DFT results

With r2SCAN with half a core hole, we obtain for an O atom (neighbours Ga at 1.83 Å (which has 3 O), Ga at 1.98 Å (5 O), Ga at 2.07 Å (5 O); 2.87 Å from the defect) at an O vacancy (charge 0; the missing O was bonded to 2 Ga and 1 Zn; nearest metals Ga at 1.5 Å, Ga at 1.6 Å, Zn at 1.6 Å, Zn at 3.7 Å and Ga at 3.8 Å) in amorphous Ga-Zn-O with Ga:Zn = 2:1 (remark: such values missed their lab check; a learned potential made the glass) a shift of the onset of the O K-edge absorption (relative to the same atom without the defect) of -0.89 eV and a shift of the centroid of the O K-edge absorption (relative to the same atom without the defect) of -0.10 eV.
Calculations on the reaction SiH3CH3(g) → SiH2CH3* + H* (dissociative adsorption; SiH2CH3 goes to the Ge atom and H to the Sn atom) at the two atoms of one dimer (bare Ge and bare Sn) on otherwise hydrogen-covered germanium (001)-(2×1) surface (2.56 nm² surface cell) with transition-state theory on rev-vdW-DF2//r2SCAN+rVV10 (remark: r2SCAN+rVV10 missed its lab check on barriers) yield a log10 of the rate of crossing the barrier in s⁻¹ (from the gas at 1 Torr, per free site, 300 °C) of -4.0, a log10 of the rate of crossing the barrier in s⁻¹ (from the gas at 1 Torr, per free site, 400 °C) of -3.1, a log10 of the rate of crossing the barrier in s⁻¹ (from the gas at 1 Torr, per free site, 500 °C) of -2.4, a log10 of the rate constant of crossing the barrier in s⁻¹ (from the adsorbed state, 300 °C) of 3.4, a log10 of the rate constant of crossing the barrier in s⁻¹ (from the adsorbed state, 400 °C) of 4.7 and a log10 of the rate constant of crossing the barrier in s⁻¹ (from the adsorbed state, 500 °C) of 5.7.
Calculations on SiCl3I* → SiCl2I* + Cl* on the Ni/Si-terminated NiSi(010) surface (lattice parameters b < a < c) with harmonic transition-state theory on r2SCAN+rVV10//rev-vdW-DF2 (remark: the same calculation in rev-vdW-DF2 missed its lab check on barriers; only an estimate, as no saddle converged) yield a log10 of the forward rate constant in s⁻¹ (200 °C) of 10.3, a log10 of the forward rate constant in s⁻¹ (300 °C) of 10.7, a log10 of the forward rate constant in s⁻¹ (400 °C) of 10.9, a log10 of the backward rate constant in s⁻¹ (300 °C, per site at unit coverages) of -2.9 and a log10 of the reaction probability per collision from the gas (300 °C) of -0.6.
Calculations on tantalum trialuminide [I4/mmm, No. 139] (D0₂₂ structure, compressive loading in the [110] direction, remaining stresses relaxed) with r2SCAN yield a strain energy (at 12% compressive strain) of 331.6 meV/atom.
With r2SCAN+rVV10 on rescaled r2SCAN geometries, we obtain for interstitial Br in WC [P-6m2] (most stable site, Br taken from HBr with release of H2) (remark: not checked against measurements; the small cell strains the interstitial, raising its energy) a solution energy (without zero-point energy) of 11.21 eV and a solution energy (with zero-point energy from r2SCAN) of 11.24 eV.
Calculations on a bilayer of GaSe-type GaInS2 (S-In-Ga-S from the bottom) on SnSe2 midway between AbC AccA and AbC BaaB stacking (registry given bottom first, anions in caps, strained to a shared lattice constant a) with r2SCAN+rVV10 (remark: not checked against measurements) yield an energy relative to AbC AccA stacking of 16.70 meV per unit cell, an interlayer spacing between the facing atomic planes of 3.259 Å and an electrostatic potential step (vacuum above minus below) of 324.4 mV.
Calculations on a free-standing (110) slab, 1.78 nm thick, of zirconium mononitride [Fm-3m, No. 225] (number of atomic layers N = 11) with r2SCAN (remark: this method missed its lab check on elements' work functions; magnetic here, unlike the bulk, perhaps spuriously) yield a work function of 3.58 eV.
Calculations on the surface reaction CH3OH_ads → CH3O_ads + H_ads on Mo(321) with 10.8 × 10¹⁴ cm⁻² of preadsorbed F (surface cell area 1.11 nm²) with optB88-vdW//rev-vdW-DF2 (remark: the same calculation in rev-vdW-DF2 missed its lab check on clean surfaces' barriers) yield an activation barrier from the adsorbed reactant of 0.64 eV, a reverse activation barrier from the separately adsorbed products of 1.45 eV and an energy of the transition state less that on the clean surface, both relative to the gas of 0.66 eV.
With harmonic transition-state theory on RPBE//rev-vdW-DF2, we obtain for the reaction Ni(EtCp)2* + H* → Ni(EtCp)* + EtCpH* on Ni(111) (EtCpH: 1-ethylcyclopentadiene) (remark: the path may rise further; only an estimate, as no saddle converged) a log10 of the forward rate constant in s⁻¹ (200 °C, per site at unit coverages) of 6.4, a log10 of the forward rate constant in s⁻¹ (300 °C, per site at unit coverages) of 7.5, a log10 of the forward rate constant in s⁻¹ (400 °C, per site at unit coverages) of 8.3 and a log10 of the backward rate constant in s⁻¹ (300 °C, per site at unit coverages) of 2.0.
With r2SCAN+rVV10, we obtain for an O vacancy near the interface of an amorphous HfO2 layer on a WS2 monolayer (d = 4.3 Å from interface 2 into a-HfO2, local coordination 4 × Hf) (remark: one site in one model; one charge is only metastable; includes a wider rearrangement of the stack; not converged with the cell's size; a lower structure may be missing; the same calculation in HSE06 missed its lab check) a transition level above valence band of monolayer WS2 (+2/+1) of 2.80 eV and a transition level above valence band of monolayer WS2 (+2/0) of 2.54 eV.
Calculations on a free-standing (110) film of 6 cation layers cut from tetragonal (P42/nmc) Hf0.5Zr0.5O2 (indexed on a 3.6 × 3.6 × 5.2 Å cell, Hf and Zr in alternate planes, with 1 HCl taken up on each face per 26 Å² cell) with HSE06 on r2SCAN+rVV10 geometries (remark: not checked against measurements; the bare film is only metastable; it may have no barrier to the lower form; only metastable) yield an energy change from the bare film (per HCl taken up, negative if favorable) of -1.618 eV.
With PBEsol, we obtain for single-layer α-In2Se3-structured Al2SeTe2 with atomic planes Se/Al/Te/Al/Te from the bottom up (AbCaB phase, octahedral–octahedral, middle anion central, in-plane lattice held at the polar value, zero at the polar form with the fourfold cation beneath) (remark: not checked against measurements; rough, as the gap is nearly or fully closed; the gap closes away from the polar form, so it's sensitive to the k-mesh) an energy relative to the polar form of 56.07 meV per 5-atom cell.